When NiCu (001) in I4<sub>1</sub>/amd (5.2 Å slab) is calculated with PBEsol, the surface formation energy is 2.34 J/m2.
We ran HISS+SOC on ScPtGa (010) in Pnma (4.3 Å slab) (remark: doubtful: it includes the strain energy of another functional's geometry) and found that its surface formation energy is 1.77 J/m2.
When SrCu<sub>3</sub>Ge<sub>2</sub> (100) in C2/m (21.3 Å slab) is calculated with MACE-MPA-0 (machine-learned potential), the surface formation energy is 0.86 J/m2.
When Ag<sub>5</sub>Zn<sub>2</sub>Ga<sub>4</sub> (110) in C2/m (9.0 Å slab) is calculated with PBEsol, the surface formation energy is 0.76 J/m2.
We ran SevenNet-0 (machine-learned potential) on SrBeAsH (11-20) in P3m1 (4.0 Å slab) and found that its surface formation energy is 0.62 J/m2.
When ZrGe<sub>2</sub>O<sub>6</sub> (10-11) in P-31m (12.4 Å slab) is calculated with LDA (remark: doubtful: it includes the strain energy of another functional's geometry), the surface formation energy is 1.39 J/m2.
We ran LDA on the (110) surface of CdAs2 in Pna21 (9.9 Å film) (remark: doubtful: it includes the strain energy of another functional's geometry) and found that its surface formation energy is 0.54 J/m2.
We ran PET-OMAD-S+D3(BJ) (machine-learned potential) on BaZnOS (11-20) in P3m1 (6.0 Å slab) and found that its surface formation energy is 0.78 J/m2.
We ran r2SCAN on the (110) surface of BaSr in Fd-3m (10.1 Å film) and found that its surface formation energy is 0.34 J/m2.
When a (311) slab of damiaoite (PtIn<sub>2</sub>) (5.8 Å slab) is calculated with HSE06 (remark: doubtful: it includes the strain energy of another functional's geometry), the surface formation energy is 1.16 J/m2.
When the (11-20) surface of BaLaNO in R3m (7.5 Å film) is calculated with r2SCAN, the surface formation energy is 0.81 J/m2.
When K<sub>2</sub>PtAs<sub>2</sub> (100) in Cmcm (12.6 Å slab) is calculated with r2SCAN, the surface formation energy is 0.32 J/m2.
We ran r²SCAN+D3(BJ)-ATM on the (10-10) surface of Hf3RhPd2Al3 in P-62m (6.2 Å film) and found that its surface formation energy is 2.35 J/m2.
We ran rMS-RPBEl on ZrAuAl<sub>2</sub> (100) in Cmcm (10.2 Å slab) (remark: doubtful: it includes the strain energy of another functional's geometry) and found that its surface formation energy is 1.63 J/m2.
When YIr<sub>2</sub>O<sub>6</sub> (11-20) in P-31m (10.4 Å slab) is calculated with PBEsol (remark: not the ground state; doubtful), the surface formation energy is 1.37 J/m2.
When LaSF (11-20) in P-6m2 (4.1 Å slab) is calculated with PBEsol, the surface formation energy is 0.57 J/m2.